Calculated properties

MnFe intermetallic (space group Pm-3m) / r2SCAN / bulk modulus K: 118 GPa
LiCoO2 (lithium cobalt oxide) (space group Pnma) / r2SCAN / bulk modulus K: 193 GPa [measured: LiCoO2 (R-3m): bulk modulus 149 GPa]